Simulation summary

Task: estimate the HSE06 result for NbNi2Al3 (#123).
Answer: electronic DOS in a window of about ±0.4 eV centered on the Fermi energy 0.268 states/eV per atom

Q: What does PET-OMat-S (machine-learned potential) give for La2Cu4AsP2 (C2221)?
A: The bulk modulus B0 is 91 GPa.